| Crystal | Symmetry | Case | Theory | BEEF-vdW ensemble standard deviation of the H2O adsorption energy [eV] | BEEF-vdW ensemble standard deviation of the NH3 adsorption energy [eV] | Spread of the binding energy difference between adsorbed H2O and NH3 across the BEEF-vdW ensemble [eV] |
|---|---|---|---|---|---|---|
| (51-1)-oriented monoclinic Ag8CdAl2 surface | C2/m, monoclinic | slab: large | the study of adsorption in BEEF-vdW (on RPBE's structures) | 0.21 | 0.21 | 0.03 |